{"compound": "Ti4Hf2SiGeO16", "space_group": "Immm", "method": "LDA+U", "remark": "doubtful: it includes the strain energy of another functional's geometry", "energy of mixing from HfTi2GeO8 and HfTi2SiO8 in the Cmmm structure [meV/atom]": 2.539}